DFT results

α-sodium antimony disulfide; r2SCAN+rVV10; energy separation to the next conduction band at the CBM 0.14 eV; smallest energy separation to the next band among states near the valence band maximum 0.82 eV; effective hole mass mh* along the direction of smallest mass 0.23 m0; highest hole effective mass in any crystal direction 0.84 m0; abs(Ev↑ − Ev↓) 0.00 eV; VB1–VB2 splitting at the VBM 0.90 eV
SrAc2H4S2 in I4/mmm; r2SCAN; energy separation to the next conduction band at the CBM 2.55 eV; smallest energy separation to the next band among states near the valence band maximum 0.83 eV; effective hole mass mh* along the direction of smallest mass 0.24 m0; highest hole effective mass in any crystal direction 1.43 m0; abs(Ev↑ − Ev↓) 0.00 eV; VB1–VB2 splitting at the VBM 0.93 eV
K4TeO5 in P-1; r2SCAN; energy separation to the next conduction band at the CBM 1.82 eV; smallest energy separation to the next band among states near the valence band maximum 0.02 eV; effective hole mass mh* along the direction of smallest mass 4.62 m0; abs(Ev↑ − Ev↓) 0.00 eV; VB1–VB2 splitting at the VBM 0.15 eV
MgZn4O5 in Cmc21; r2SCAN; energy separation to the next conduction band at the CBM 3.70 eV; smallest energy separation to the next band among states near the valence band maximum 0.00 eV; effective hole mass mh* along the direction of smallest mass 1.51 m0; highest hole effective mass in any crystal direction 6.00 m0; abs(Ev↑ − Ev↓) 0.00 eV; VB1–VB2 splitting at the VBM 0.04 eV
LaCrS3 in Pnma; r2SCAN; energy separation to the next conduction band at the CBM 0.47 eV; smallest energy separation to the next band among states near the valence band maximum 0.00 eV; effective hole mass mh* along the direction of smallest mass 0.41 m0; highest hole effective mass in any crystal direction 2.96 m0; abs(Ev↑ − Ev↓) 0.00 eV; VB1–VB2 splitting at the VBM 0.08 eV
Ag2CdSiS4 in I-42m; r2SCAN; energy separation to the next conduction band at the CBM 1.71 eV; smallest energy separation to the next band among states near the valence band maximum 0.47 eV; effective hole mass mh* along the direction of smallest mass 0.78 m0; abs(Ev↑ − Ev↓) 0.00 eV; VB1–VB2 splitting at the VBM 0.61 eV
Sr4HfN4 (strontium hafnium nitride) in P-1; r2SCAN; energy separation to the next conduction band at the CBM 0.90 eV; smallest energy separation to the next band among states near the valence band maximum 0.11 eV; effective hole mass mh* along the direction of smallest mass 1.50 m0; highest hole effective mass in any crystal direction 3.22 m0; abs(Ev↑ − Ev↓) 0.00 eV; VB1–VB2 splitting at the VBM 0.23 eV
Zn2InOF5 in Pmn2_1; r2SCAN+rVV10; energy separation to the next conduction band at the CBM 2.15 eV; smallest energy separation to the next band among states near the valence band maximum 0.00 eV; effective hole mass mh* along the direction of smallest mass 9.58 m0; highest hole effective mass in any crystal direction 11.82 m0; abs(Ev↑ − Ev↓) 0.00 eV; VB1–VB2 splitting at the VBM 0.11 eV
Na2GeS3 in Aea2; r2SCAN; energy separation to the next conduction band at the CBM 0.41 eV; smallest energy separation to the next band among states near the valence band maximum 0.08 eV; effective hole mass mh* along the direction of smallest mass 0.46 m0; highest hole effective mass in any crystal direction 4.24 m0; abs(Ev↑ − Ev↓) 0.00 eV; VB1–VB2 splitting at the VBM 0.31 eV
Sr3Sn2O5S2 in I4/mmm; r2SCAN+rVV10; energy separation to the next conduction band at the CBM 2.09 eV; smallest energy separation to the next band among states near the valence band maximum 0.00 eV; effective hole mass mh* along the direction of smallest mass 0.81 m0; abs(Ev↑ − Ev↓) 0.00 eV; VB1–VB2 splitting at the VBM 0.00 eV
BiHfSbO4S in P2_1/c; r2SCAN+rVV10; energy separation to the next conduction band at the CBM 0.42 eV; smallest energy separation to the next band among states near the valence band maximum 0.00 eV; effective hole mass mh* along the direction of smallest mass 0.45 m0; abs(Ev↑ − Ev↓) 0.00 eV; VB1–VB2 splitting at the VBM 0.00 eV
Ca2OBr2 in P2_1/m; r2SCAN; energy separation to the next conduction band at the CBM 0.11 eV; smallest energy separation to the next band among states near the valence band maximum 0.09 eV; effective hole mass mh* along the direction of smallest mass 1.39 m0; abs(Ev↑ − Ev↓) 0.00 eV; VB1–VB2 splitting at the VBM 0.30 eV
SnGeS2 in Pmn21; r2SCAN; energy separation to the next conduction band at the CBM 1.29 eV; smallest energy separation to the next band among states near the valence band maximum 0.14 eV; effective hole mass mh* along the direction of smallest mass 0.26 m0; highest hole effective mass in any crystal direction 2.91 m0; abs(Ev↑ − Ev↓) 0.00 eV; VB1–VB2 splitting at the VBM 0.49 eV
Ca2InGa2GeSi2O12F in P2_1/m; r2SCAN; energy separation to the next conduction band at the CBM 1.76 eV; smallest energy separation to the next band among states near the valence band maximum 0.01 eV; effective hole mass mh* along the direction of smallest mass 2.36 m0; abs(Ev↑ − Ev↓) 0.00 eV; VB1–VB2 splitting at the VBM 0.16 eV
NH4GaSiO4 in Pna2_1; r2SCAN; energy separation to the next conduction band at the CBM 2.11 eV; smallest energy separation to the next band among states near the valence band maximum 0.00 eV; effective hole mass mh* along the direction of smallest mass 11.55 m0; highest hole effective mass in any crystal direction 37.84 m0; abs(Ev↑ − Ev↓) 0.00 eV; VB1–VB2 splitting at the VBM 0.00 eV
Cd2ZnS3 in Imm2; r2SCAN; energy separation to the next conduction band at the CBM 2.71 eV; smallest energy separation to the next band among states near the valence band maximum 0.00 eV; effective hole mass mh* along the direction of smallest mass 0.50 m0; highest hole effective mass in any crystal direction 1.60 m0; abs(Ev↑ − Ev↓) 0.00 eV; VB1–VB2 splitting at the VBM 0.04 eV
NaHf(CN2)N in Cmme; r2SCAN; energy separation to the next conduction band at the CBM 1.71 eV; smallest energy separation to the next band among states near the valence band maximum 0.77 eV; effective hole mass mh* along the direction of smallest mass 0.31 m0; highest hole effective mass in any crystal direction 6.62 m0; abs(Ev↑ − Ev↓) 0.00 eV; VB1–VB2 splitting at the VBM 0.86 eV
Na2HgGeS4 in I-42m; r2SCAN; energy separation to the next conduction band at the CBM 2.00 eV; smallest energy separation to the next band among states near the valence band maximum 0.44 eV; effective hole mass mh* along the direction of smallest mass 1.11 m0; abs(Ev↑ − Ev↓) 0.00 eV; VB1–VB2 splitting at the VBM 0.53 eV
Rb4TeO5 in P-1; r2SCAN; energy separation to the next conduction band at the CBM 1.95 eV; smallest energy separation to the next band among states near the valence band maximum 0.01 eV; effective hole mass mh* along the direction of smallest mass 3.54 m0; abs(Ev↑ − Ev↓) 0.00 eV; VB1–VB2 splitting at the VBM 0.18 eV
TlInF6 (thallium indium fluoride) in R-3; r2SCAN (remark: or more); energy separation to the next conduction band at the CBM 5.00 eV; minimum CB to CB+1 separation ΔE_min around the CBM 5.00 eV
NH4AlGeO4 in I-4; r2SCAN; energy separation to the next conduction band at the CBM 4.12 eV; smallest energy separation to the next band among states near the valence band maximum 0.00 eV; effective hole mass mh* along the direction of smallest mass 3.65 m0; highest hole effective mass in any crystal direction 4.55 m0; abs(Ev↑ − Ev↓) 0.00 eV; VB1–VB2 splitting at the VBM 0.00 eV
Mg2CdS3 (magnesium cadmium sulfide) in Cmc2_1; r2SCAN; energy separation to the next conduction band at the CBM 1.27 eV; smallest energy separation to the next band among states near the valence band maximum 0.00 eV; effective hole mass mh* along the direction of smallest mass 1.38 m0; highest hole effective mass in any crystal direction 2.41 m0; abs(Ev↑ − Ev↓) 0.00 eV; VB1–VB2 splitting at the VBM 0.02 eV